Simulation summary

FeGa2O4 in P-3m1, trigonal | HSE06 | net magnetization: 0.59 μB per atom
GeCu2O4 in Fddd, orthorhombic, (110) in-plane biaxial strain of +2% | PBEsol+SOC | net magnetization: 0.00 μB per atom